Computed values

4H-SiC (P63mc), defect pair of scandium replacing silicon and a carbon self-interstitial (Sc_Si–C_i), 4H polytype, charge -2, spin 1/2, on the quasi-cubic site of Si, about Cs symmetry, nucleus: C with 4 Si at 1.85 to 1.90 Å, 2.89 Å from the atom with the most spin, mean of 2 alike
functional: PBEsol on HSE06 geometries
A_iso(¹³C): 9.73 MHz
anisotropic ¹³C HFC A_aniso (A∥ = A_iso + 2A_aniso): 1.13 MHz
atomic spin population (Voronoi partitioning): 0.011 electrons

cubic diamond (C), substitutional beryllium (Be_C), charge 0, spin 1, about Cs symmetry, nucleus: C with 3 C at 1.49 to 1.52 Å and 1 Be at 1.64 Å, 2.74 Å from the atom with the most spin
functional: r²SCAN on HSE06 geometries
remark: in a test radical the isotropic part was over 25% off the all-electron value
A_iso(¹³C): 18.1 MHz
anisotropic ¹³C HFC A_aniso (A∥ = A_iso + 2A_aniso): 8.86 MHz